Simulation summary

We ran optB88-vdW//r2SCAN+rVV10 on the reaction Ru(tmm)(CO)3 → Ru(tmm)(CO)2* + CO (Ru(tmm)(CO)3 = tricarbonyl(trimethylenemethane)ruthenium) on α-cristobalite SiO2(101) with 4.9 OCH3 per nm² (1.63 nm² cell) (remark: not checked against measurements) and found that its ΔE, separated reactants → adsorbed products is 0.80 eV, its overall reaction energy, separated reactants to separated products is 1.00 eV and its energy required to desorb the gaseous product is 0.20 eV.